According to LDA, tetragonal Al4GaN5 [I4/m] has a computed lowest direct bandgap of 3.720 eV.

According to HSE, a (11-20) film of BaSrF2 (about 9 Å thick (on the ordered crystal's own axes), with Ra for the outermost Ba) has a computed electronic band gap of 0.0 eV.

At the HSE level, a neutral gallium-on-barium antisite defect (GaBa) in hexagonal GaBa [P63/mmc] (Ba-rich limit, 24-atom supercell) (remark: doubtful: it includes the strain energy of another functional's geometry) shows a ΔEf of 0.3 eV.

At the r²SCAN level, the (010) facet of monoclinic CdPbOCl2 [P21/c] (18.1 Å thin film) shows an E_vac − E_VBM of 7.2 eV.

At the BEEF-vdW level, phosphorus on the oxygen site (PO) (5-fold site) in hexagonal Ir3Ca5O12 [P-62m] (1 of 24 replaced) (remark: doubtful: it includes the strain energy of another functional's geometry) shows a substitution energy E_sub of 5.5 eV.

At the HSE level, the (100) facet of alpha-V2O5 [Pmmn] (5.3 Å thin film) shows an E_vac − E_VBM of 9.6 eV.

According to MN15-L, chalcopyrite-type CuPN2 has a computed maximum gap around the Fermi energy of 1.998 eV and a computed energy gap between occupied and unoccupied states of 1.998 eV.

At the GGA-PBEsol level, cobalt on the manganese site (CoMn) in tetragonal Pt4MnLa2Si3 [P-4m2] (1 of 4 replaced) (remark: not the ground state) shows a density of states N(E) averaged over approximately EF ± 0.4 eV of 0.650 states/eV per atom, a near-EF spin polarization of -6.75 %, a total spin magnetic moment of the cell of 12.71 μB and a largest on-site spin moment of 3.438 μB.